Calculated properties

Calculations on Nb on Al's site in α-Al2O3 (R-3c) (charge +1, spin 1/2, about C1 symmetry, nucleus: Nb with 6 O at 1.90 to 2.09 Å, part of the defect and with the most spin) with PBEsol on HSE06 geometries (remark: transition-metal guests' couplings missed their lab check; much of the isotropic part may be the PAW potential's error; the PAW potential put a test molecule's isotropic part far off; the orbital term is left out, and may be large) yield a ⁹³Nb isotropic hyperfine coupling constant of -153 MHz.

Calculations on Nb on Ga's site in wurtzite GaN (P63mc) (charge +1, spin 1/2, about C1 symmetry, nucleus: Nb with 4 N at 1.98 to 2.05 Å, part of the defect and with the most spin) with HSE (remark: transition-metal guests' couplings missed their lab check; much of the isotropic part may be the PAW potential's error; the PAW potential put a test molecule's isotropic part far off; the orbital term is left out, and may be large) yield a ⁹³Nb isotropic hyperfine coupling constant of -184 MHz.

Calculations on the S–Nb complex (SO–NbHf) in monoclinic HfO₂ (P2₁/c, No. 14) (charge 0, spin 1/2, on the O site with 3 Hf at a mean 2.08 Å, about C1 symmetry, nucleus: Nb with 6 O at 2.09 to 2.23 Å and 1 S at 2.31 Å, part of the defect and with the most spin) with PBEsol on HSE06 geometries (remark: transition-metal guests' couplings missed their lab check; much of the isotropic part may be the PAW potential's error; the PAW potential put a test molecule's isotropic part far off; the orbital term is left out, and may be large) yield a ⁹³Nb isotropic hyperfine coupling constant of -120 MHz.